Calculated properties

DFT-PBEsol gives Bi substituting for W in WGe2 (space group I4/mmm) (1 in 9) a substitutional energy of 4.16 eV.
DFT-PBEsol gives the neutral Ir vacancy (next to 10 Ir and 2 Mo) in Mo-Ir compound MoIr7 (space group #225) (32-atom simulation cell, Ir-rich chemical potentials) (remark: doubtful) an E_f of 2.62 eV.
DFT (r2SCAN) gives the Co-Pt-Al compound Co3PtAl4 (space group #123) a cell length a of 3.976 Å and a c of 6.114 Å.
PET-OMat-S (machine-learned potential) gives a neutral Pd-on-Ga antisite in Zr2Pd2Cu2GaAl (space group P-4m2) (32-atom cell, from the pure elements) an E_f of 0.43 eV.
PET-OMat-S (machine-learned potential) gives the (100) facet of calcium rhodium germanide CaRh2Ge2 (space group #129) (slab thickness = 4.2 Å) a surface energy σ of 1.08 J m⁻².
optB88-vdW predicts that substitutional Cd on the Zn site in Ti-Zn-In compound TiZnIn2 (space group #123) (substitution level 1/8) has a near-Fermi-level density of states (DOS, window half-width ≈ 0.4 eV) of 0.430 states/eV per atom.
hybrid DFT (HSE06) gives La4SbSe2S (space group Imma) (remark: doubtful: it includes the strain energy of another functional's geometry) a formation energy of -2.05 eV atom⁻¹.
DFT-PBEsol gives substitutional Te on the Ge site in rutile germania (space group #136) (substitution level 1/8) a substitutional energy of 4.11 eV.
N12 gives the (001) facet of sodium indium bromide Na4InBr5 (space group #87) (slab thickness = 12.2 Å) (remark: doubtful: it includes the strain energy of another functional's geometry) a surface energy σ of 0.04 J m⁻².
DFT (r2SCAN) gives the rubidium silver gold selenide RbAgAu2Se2 (space group #12) an electron effective mass m* of 0.36 m_e.
AM05 gives TaV3Fe4P4 (space group Pm) (remark: doubtful: it includes the strain energy of another functional's geometry) a formation energy of -0.98 eV atom⁻¹.
rVV10 gives Mg2MnIBr5 (space group #8) a net spin moment of 0.56 Bohr magnetons per atom.
DFT (r2SCAN) gives the lanthanum scandium rhodium phosphide La2ScRh4P3 (space group #115) a cell length a of 4.036 Å and a c of 10.86 Å.
hybrid DFT (HSE06) gives B3P2Sb (space group Imm2) a calculated largest energy gap near the Fermi level of 1.181 eV and a calculated HOMO-LUMO gap of 1.181 eV.
optB88-vdW predicts that the neutral Ga vacancy in tantalum gallium silicide Ta5GaSi2 (space group #140) (cell size N_atoms = 32) has a near-Fermi-level density of states (DOS, window half-width ≈ 0.4 eV) of 0.453 states/eV per atom.
DFT (r2SCAN) predicts that the Pt-Zn-Au compound Pt4ZnAu3 (space group #42) has a mass per unit volume of 18.75 g/cc, a mean nearest-neighbour distance of 2.762 Å, a cell length a of 5.604 Å, a b of 7.948 Å, a c of 11.42 Å and a mean interatomic distance between zinc and its 12 nearest neighbouring atoms of 2.819 Å.